DFT results

formula & space group & theory & result \\
\hline
AlC2Nb2Zr & P63/mmc & DFT (r2SCAN) & Drude plasma frequency calculated with r2SCAN 3.78 eV; line resistivity at 8 nm linewidth and 300 K (square cross-section, r2SCAN) 26.0 μΩ cm; electrical resistivity due to phonon scattering at 77 K, calculated with Ziman's formula and the r2SCAN functional 1.49 μΩ cm; electron transport lifetime τtr at 300 K (Drude model, r2SCAN) 18.2 fs; r2SCAN phonon-limited TCR at 300 K 0.477 % per K; r2SCAN electrical resistivity anisotropy ratio (max/min) 4.75 \\
PtTe & R-3m & the bands' velocities (r2SCAN, with PBEsol's spin-orbit correction) & Drude plasma frequency calculated with r2SCAN 5.43 eV \\
As2NiSm2 & P63/mmc & DFT (r2SCAN) & Drude plasma frequency calculated with r2SCAN 2.08 eV; line resistivity at 8 nm linewidth and 300 K (square cross-section, r2SCAN) 90.5 μΩ cm; phonon-limited electrical resistivity at 77 K from the Ziman formula 10.14 μΩ cm; electron transport lifetime τtr at 300 K (Drude model, r2SCAN) 19.2 fs; r2SCAN phonon-limited TCR at 300 K 0.356 % per K; r2SCAN electrical resistivity anisotropy ratio (max/min) 2.13 \\
GeNd5Se4 & I4/m & DFT (r2SCAN) & Drude plasma frequency calculated with r2SCAN 4.60 eV; line resistivity at 8 nm linewidth and 300 K (square cross-section, r2SCAN) 38.8 μΩ cm; electrical resistivity due to phonon scattering at 77 K, calculated with Ziman's formula and the r2SCAN functional 4.98 μΩ cm; electron transport lifetime τtr at 300 K (Drude model, r2SCAN) 8.7 fs; r2SCAN phonon-limited TCR at 300 K 0.350 % per K; r2SCAN electrical resistivity anisotropy ratio (max/min) 1.16 \\